- wurtzite Al0.75Sc0.25N with Si on 4.17% of the cation sites and C on 4.17% of the anion sites, stress-free, one quasi-random Al34Sc12Si2C2N46 cell, uniform polarization reversal through the layered hexagonal structure: r2SCAN (remark: the same calculation in r2SCAN+rVV10 missed its lab check; real films switch at far lower fields) intrinsic coercive field from the path's steepest slope (forward) 18.1 MV/cm, intrinsic coercive field from the path's steepest slope (backward) 17.3 MV/cm
- ferroelectric Pca21-phase ZrO₂ with uncompensated V_O (3.12% of O sites), Zr₃₂O₆₂ supercell of a (001) film at 0% biaxial strain, uniform switching path through the tetragonal structure: LDA (remark: the same calculation in r2SCAN+rVV10 missed its lab check; real films switch at far lower fields) intrinsic coercive field from the path's steepest slope (forward) 11.6 MV/cm, intrinsic coercive field from the path's steepest slope (backward) 11.5 MV/cm
- polar orthorhombic (Pca21) Hf₀.₅Zr₀.₅O₂ with Mg on 6.25% of the cation sites and W on 6.25% of the cation sites, zero stress, one Hf₁₄Zr₁₄Mg₂W₂O₆₄ SQS supercell, coherent switching path through the t-phase: r2SCAN (remark: the same calculation in r2SCAN+rVV10 missed its lab check; the tetragonal structure is distorted; real films switch at far lower fields) intrinsic coercive field from the path's steepest slope (forward) 10.1 MV/cm, intrinsic coercive field from the path's steepest slope (backward) 10.1 MV/cm
- wurtzite ZnO with Al on 8.33% of the cation sites and compensating vacancies on 4.17% of the cation sites, stress-free, one quasi-random Zn42Al4O48 cell, uniform polarization reversal through the layered hexagonal structure: PBEsol (remark: the same calculation in r2SCAN+rVV10 missed its lab check; real films switch at far lower fields) intrinsic coercive field from the path's steepest slope (forward) 17.4 MV/cm, intrinsic coercive field from the path's steepest slope (backward) 16.5 MV/cm
- polar orthorhombic (Pca21) ZrO2 with La on 6.25% of the cation sites and Nb on 6.25% of the cation sites, (001) film at 0% biaxial strain, one quasi-random Zr28La2Nb2O64 cell, uniform polarization reversal with oxygen crossing the cation planes, through Pbcm: LDA (remark: the same calculation in r2SCAN+rVV10 missed its lab check; real films switch at far lower fields) intrinsic coercive field from the path's steepest slope (forward) 14.4 MV/cm, intrinsic coercive field from the path's steepest slope (backward) 14.3 MV/cm
- polar orthorhombic (Pca21) ZrO2 with Mg on 3.12% of the cation sites, compensating vacancies on 1.56% of the O sites and uncompensated vacancies on 1.56% of the O sites, stress-free, one quasi-random Zr31MgO62 cell, uniform polarization reversal with the polar and spacer layers swapping roles: r2SCAN+rVV10 (remark: this method missed its lab check; real films switch at far lower fields) intrinsic coercive field from the path's steepest slope (forward) 8.7 MV/cm, intrinsic coercive field from the path's steepest slope (backward) 4.5 MV/cm
- polar orthorhombic (Pca21) ZrO2 with Ce on 6.25% of the cation sites, (001) film at +3% biaxial strain, one quasi-random Zr30Ce2O64 cell, uniform polarization reversal with oxygen crossing the cation planes, through Pbcm: r2SCAN (remark: the same calculation in r2SCAN+rVV10 missed its lab check; real films switch at far lower fields) intrinsic coercive field from the path's steepest slope (forward) 14.4 MV/cm, intrinsic coercive field from the path's steepest slope (backward) 14.4 MV/cm
- orthorhombic Pca2₁ Hf₀.₅Zr₀.₅O₂, (011) epitaxial film, biaxial strain of -2%, alloy modelled by one Hf₁₆Zr₁₆O₆₄ SQS, spatially uniform switching by oxygen transit through the metal planes, via Pbcm: PBEsol (remark: the same calculation in r2SCAN+rVV10 missed its lab check; real films switch at far lower fields) intrinsic coercive field from the path's steepest slope (forward) 19.8 MV/cm, intrinsic coercive field from the path's steepest slope (backward) 19.6 MV/cm
- Be and Si co-doped wurtzite AlN (16.7% and 16.7% of cation sites, respectively), zero stress, single Al₃₂Be₈Si₈N₄₈ SQS, homogeneous polarization switching via the nonpolar h-BN-like phase: LDA (remark: the same calculation in r2SCAN+rVV10 missed its lab check; real films switch at far lower fields) intrinsic coercive field from the path's steepest slope (forward) 31.8 MV/cm, intrinsic coercive field from the path's steepest slope (backward) 32.1 MV/cm
- polar orthorhombic (Pca21) Hf₀.₅Zr₀.₅O₂ with Sc on 12.5% of the cation sites and W on 6.25% of the cation sites, mechanically free, single SQS configuration Hf₁₃Zr₁₃Sc₄W₂O₆₄, uniform polarization flip, spacer layers turn polar and polar layers turn into spacers: PBEsol (remark: the same calculation in r2SCAN+rVV10 missed its lab check; another path to the same state is lower; real films switch at far lower fields) intrinsic coercive field from the path's steepest slope (forward) 10.5 MV/cm, intrinsic coercive field from the path's steepest slope (backward) 12.2 MV/cm
- wurtzite AlN doped with O (6.25% of anion sites), charge-compensated by cation vacancies (2.08% of cation sites), (0001) film at +3% biaxial strain, Al47N45O3 cell, uniform polarization reversal through the layered hexagonal structure: PBEsol (remark: the same calculation in r2SCAN+rVV10 missed its lab check; real films switch at far lower fields) intrinsic coercive field from the path's steepest slope (forward) 20.3 MV/cm, intrinsic coercive field from the path's steepest slope (backward) 20.3 MV/cm
- polar orthorhombic (Pca21) Hf0.75Zr0.25O2 with Mg on 3.12% of the cation sites and compensating vacancies on 1.56% of the O sites, stress-free, one quasi-random Hf23Zr8MgO63 cell, uniform polarization reversal with the polar and spacer layers swapping roles: r2SCAN+rVV10 (remark: this method missed its lab check; another path to the same state is lower; real films switch at far lower fields) intrinsic coercive field from the path's steepest slope (forward) 17.8 MV/cm, intrinsic coercive field from the path's steepest slope (backward) 15.3 MV/cm
- w-ZnS:Cd with Cd at 4.17% of cation sites, zero stress, single Zn₄₆Cd₂S₄₈ SQS, homogeneous polarization switching via the nonpolar h-BN-like phase: r2SCAN (remark: the same calculation in r2SCAN+rVV10 missed its lab check; real films switch at far lower fields) intrinsic coercive field from the path's steepest slope (forward) 30.9 MV/cm, intrinsic coercive field from the path's steepest slope (backward) 30.9 MV/cm
- polar orthorhombic (Pca21) ZrO₂ with Sr on 6.25% of the cation sites and Ta on 12.5% of the cation sites, zero stress, one Zr₂₆Ta₄Sr₂O₆₄ SQS supercell, coherent switching path through the t-phase: LDA (remark: the same calculation in r2SCAN+rVV10 missed its lab check; probably an upper bound; the tetragonal structure is distorted; real films switch at far lower fields) intrinsic coercive field from the path's steepest slope (forward) 8.8 MV/cm, intrinsic coercive field from the path's steepest slope (backward) 10.1 MV/cm
- Li and Hf co-doped wurtzite GaN (4.17% and 8.33% of cation sites, respectively), zero stress, single Ga₄₂Hf₄Li₂N₄₈ SQS, homogeneous polarization switching via the nonpolar h-BN-like phase: r2SCAN+rVV10 (remark: this method missed its lab check; real films switch at far lower fields) intrinsic coercive field from the path's steepest slope (forward) 32.3 MV/cm, intrinsic coercive field from the path's steepest slope (backward) 30.7 MV/cm
- polar o-phase ZrO₂ (Pca21, No. 29) with anion-site fractions of 3.12% N and 3.12% H, polarization flipped uniformly in a stress-free Zr₃₂O₆₀N₂H₂ cell, Pbcm route with oxygen moving to the other side of the cation planes: PBEsol (remark: the same calculation in r2SCAN+rVV10 missed its lab check; real films switch at far lower fields) intrinsic coercive field from the path's steepest slope (forward) 15.1 MV/cm, intrinsic coercive field from the path's steepest slope (backward) 14.9 MV/cm